Computed values

1. RbKSe3 (P1), Sb substituting for Se (site 2 of 4), 1 in 18: LDA (remark: doubtful: it includes the strain energy of another functional's geometry) substitution energy 1.4 eV